DFT results

Task: estimate the r²SCAN+rVV10 result for Ag8PtIn7Te8Se8 in P1.
Answer: magnetization M 0.00 μB/atom

Q: What does r2SCAN give for GdNi₂Ge₂ in I4/mmm, tetragonal?
A: The magnetization M is 0.00 μB/atom.